DFT results

[harmonic transition-state theory on rev-vdW-DF2] the reaction CHOH* → COH* + H* on Al/Ir-terminated IrAl(110) (remark: this method missed its lab check on barriers): log10 of the forward rate constant in s⁻¹ (200 °C) = 3.5, log10 of the forward rate constant in s⁻¹ (300 °C) = 5.2, log10 of the forward rate constant in s⁻¹ (400 °C) = 6.4, log10 of the backward rate constant in s⁻¹ (300 °C, per site at unit coverages) = 1.5
[harmonic transition-state theory on rev-vdW-DF2] reaction NiCp2* → Ni(cyclo[CCHCHCHCH])(Cp)* + H* on Si-terminated NiSi2(111) (remark: this method missed its lab check on barriers): log10 of the forward rate constant in s⁻¹ (200 °C) = 4.1, log10 of the forward rate constant in s⁻¹ (300 °C) = 5.9, log10 of the forward rate constant in s⁻¹ (400 °C) = 7.2, log10 of the backward rate constant in s⁻¹ (300 °C, per site at unit coverages) = -4.5, log10 of the reaction probability per collision from the gas (300 °C) = -2.6